Calculated properties

Crystal & Symmetry & Method & Mean atomic volume [A^3/atom] \\
\hline
ordered V3W0.5Mo0.5 & P4/mmm, #123 & SevenNet-l3i5 (machine-learned potential) & 14.0 \\